First-principles data

PBEsol predicts that TiV₄W in F4̄3m (-2% biaxial strain in the (001) plane) has a volume of 13.8 Å³ per atom.
PBEsol predicts that Sc₃In₂GaN₆ in P3m1 (remark: doubtful) has a mean electronic relative permittivity of 6.887, a mean lattice thermal conductivity at 300 K of 31.46 W/(m K), a lattice thermal conductivity across the c axis at 300 K of 39.36 W/(m K), a lattice thermal conductivity along the c axis at 300 K of 15.68 W/(m K), a mean lattice thermal conductivity at 300 K with a single isotope of each element of 31.68 W/(m K) and a long-wavelength refractive index (mean over directions) of 2.624.
HSEsol predicts that InGaS₂ in Cm has a computed band gap of 2.15 eV.
PET-OMAD-S (machine-learned potential) gives Al₄NAs₃ in Amm2 (+3% biaxial strain in the (010) plane, other dimensions held) (remark: without LO-TO splitting) a highest zone-center phonon of 534 cm⁻¹.
PBEsol predicts that BaPt₂Al₂ in I4/mmm (on the lattice of BaPt2Zn2) has a density of states within about 0.2 eV of the Fermi level of 0.539 states/eV per atom, a Drude plasma energy (mean over directions) of 5.330 eV, a Drude plasma energy (in the basal plane) of 5.776 eV, a Drude plasma energy (along c) of 4.301 eV, a resistivity times mean free path, ρλ (mean over directions) of 11.71 10⁻¹⁶ Ω m² and a resistivity times mean free path, ρλ (in the basal plane) of 9.914 10⁻¹⁶ Ω m².
r2SCAN predicts that KCdSbCl6 in P312 (-2% biaxial strain in the (0001) plane) has a lattice constant a of 6.747 Å, a lattice constant c of 7.020 Å, a density of 2.916 g/cm³, a mean distance to the nearest neighbour of 2.692 Å, a shortest distance from Cl to its first shell of neighbours of 2.632 Å and a longest distance from Cl to its first shell of neighbours of 2.664 Å.
WC gives MgBe2Sb2 in P-3m1 a density of states within about 0.2 eV of the Fermi level of 0.078 states/eV per atom.
HSE06 predicts that ScAlN₂ in Cmmm has a highest zone-centre vibration of the computed cell of 799.8 cm⁻¹.